First-principles data

Calculations on a HfRuSi(0 1 0) slab [Pnma, no. 62] (6.1 Å thin film) with r2SCAN+SOC yield a density of states within about 0.2 eV of the Fermi level of 0.568 states/eV per atom.